Simulation summary

At the HSE06 hybrid DFT level, Ca3BeON2 (P4/mmm) shows a computed energy band gap of 2.29 eV.
According to r2SCAN meta-GGA, Co8H (P-3m1) has a computed energy band gap of 0.00 eV.